compound & space group & method & result \\
\hline
Rb2GeBr5Cl & #107 & r2SCAN+rVV10 shifted to the HSE06 gap & refractive index at 589 nm (across c) 2.04; refractive index at 589 nm (along c) 2.01 \\
C13H16N4O7 & #2 & r2SCAN+rVV10 shifted to the HSE06 gap & refractive index at 589 nm (at 17° from a) 1.48; refractive index at 589 nm (nearly perpendicular to the ac plane) 1.85; refractive index at 589 nm (at 13° from c) 1.89 \\
NaCa2HgF8 & Pmmm & r2SCAN shifted to the HSE06 gap & refractive index at 589 nm (along a) 1.48; refractive index at 589 nm (along b) 2.50; refractive index at 589 nm (along c) 0.96 \\
Ag5(BF4)2F4 & P-1 & r2SCAN shifted to the HSE06 gap & refractive index at 589 nm (at 40° from a) 1.78; refractive index at 589 nm (at 17° from b) 2.16; refractive index at 589 nm (at 23° from c) 2.38 \\